Compound & Symmetry & Case & Theory & Result & measured \\
\hline
ordered AlAs$_{0.5}$Sb$_{0.5}$ & #156 & ε$_{biax}$ = -3% in the (0001) plane & PET-OMat-S (machine-learned potential) & lowest zone-center optical phonon frequency (negative if imaginary) 53.99 cm⁻¹ & - \\
rutile-type ZrO2 & P42/mnm & -2.25% biaxial strain in the (001) plane & GGA-PBEsol & strain-induced change in total energy 14.66 meV atom⁻¹; half-trace of the in-plane stress tensor (compression negative) -8.051 GPa & - \\
Ag5InBiO6 & P312 & - & WC & calculated E$_g$ 0.0 eV & - \\
magnesium cobalt tantalum oxide (Mg$_2$Co$_2$Ta$_2$O$_9$) & #165 & - & r²SCAN & maximum local spin moment 2.690 μB & - \\
B1 CsCl & - & ε_[110] = -2%, uniaxial & HSE & calculated E$_g$ 6.3 eV & unstrained CsCl (Pm-3m): band gap 8.1 eV \\
tetragonal SrHfO3 & I4/mcm & +0.75% uniaxial strain along [100] & HSE06@PBE & calculated E$_g$ 5.8 eV & unstrained SrHfO3 (cubic perovskite, Pm-3m): band gap 6.1 eV \\
hafnium oxide (HfO$_2$) & #154 & - & GGA-PBEsol & calculated E$_g$ 4.5 eV & HfO2 (phase not stated): band gap 5.55 eV \\
B$_2$NP & #25 & under 1.5 GPa pressure & mBJ & conduction-band effective mass 0.99 m₀ & - \\